Computed values

Ba1 F1 S2 Sc1 (space group No. 123) by DFT (PBEsol) → C13 34.22 GPa, C33 169.6 GPa, C44 40.65 GPa, ν_H 0.243, polycrystalline longitudinal elastic wave velocity v_l 5.772 km/s, isotropic aggregate V_S 3.365 km/s
ordered Mg0.2Cd0.8Se (space group No. 119) by DFT (PBEsol) → C13 45.39 GPa, C33 61.36 GPa, C44 22.27 GPa, ν_H 0.365, polycrystalline longitudinal elastic wave velocity v_l 3.714 km/s, isotropic aggregate V_S 1.713 km/s
La1 S2 Tl1 (space group No. 166) by DFT (PBEsol) → C13 32.76 GPa, C33 64.21 GPa, C44 25.86 GPa, ν_H 0.286, polycrystalline longitudinal elastic wave velocity v_l 3.567 km/s, isotropic aggregate V_S 1.953 km/s
Ba1 Ca1 Cu1 (space group No. 107) by DFT (PBEsol) → C13 11.23 GPa, C33 36.14 GPa, C44 9.90 GPa, direction-averaged Drude plasma frequency 3.567 eV, in-plane Drude plasma frequency 3.611 eV, Drude plasma frequency for light polarized along c 3.480 eV
Ag1 Cl4 Cs5 (space group No. 139) by DFT (PBEsol) → C13 4.02 GPa, C33 29.08 GPa, C44 3.31 GPa, ν_H 0.299, polycrystalline longitudinal elastic wave velocity v_l 2.368 km/s, isotropic aggregate V_S 1.268 km/s
BaNiSi2 (space group R3m) by DFT (PBEsol) → C13 45.00 GPa, C33 110.9 GPa, C44 36.47 GPa, direction-averaged Drude plasma frequency 3.539 eV, in-plane Drude plasma frequency 3.978 eV, Drude plasma frequency for light polarized along c 2.434 eV
In1 K1 Se2 (space group No. 164) by DFT (PBEsol) → C13 18.59 GPa, C33 74.22 GPa, C44 20.25 GPa, ν_H 0.270, polycrystalline longitudinal elastic wave velocity v_l 3.741 km/s, isotropic aggregate V_S 2.099 km/s
Ni2 W1 (space group No. 191) by DFT (r2SCAN) → C13 137.9 GPa, C33 584.6 GPa, C44 64.93 GPa, ν_H 0.333, polycrystalline longitudinal elastic wave velocity v_l 5.479 km/s, isotropic aggregate V_S 2.743 km/s